DFT results

1. Mg<sub>2</sub>HfGeO<sub>6</sub> (R3, no. 146): SCAN energy of mixing from MgGeO3 and MgHfO3 in the R-3 structure 29.81 meV/atom